Computed values

CaLa2Sn [No. 123] / r2SCAN / mean atomic volume 32 Å³/atom
NaBiHgF6 [No. 143] / r2SCAN / mean atomic volume 13 Å³/atom